First-principles data

| Compound | Space group | Case | Theory | Remark | Result |
|---|---|---|---|---|---|
| PdCs₂Sb₂ | Cmcm | - | r2SCAN | - | atomic volume 40.1 Å^3/atom |
| Al₄GaInP₆ | P3m1 | neutral In_P (site 5 of 6), supercell of 36 atoms | r2SCAN | doubtful: the moment doesn't fit the electron count, so bands are partly filled on this k-mesh | net magnetic moment of the simulation cell (spin only) 1.75 μB; largest local spin magnetic moment μ_spin 0.243 μB |